We ran r2SCAN meta-GGA on Ge on Y's site next to a vacancy of O in cubic Y2O3 in Ia-3 (charge +3, on the Y site with 6 O at 2.25 to 2.33 Å, atom: Y with 5 O at 2.12 to 2.43 Å, 2.5 Å from the defect) and found that its ground-state Bader charge of Y is 2.17 e and its defect-induced change in the Bader charge on yttrium is -0.04 e.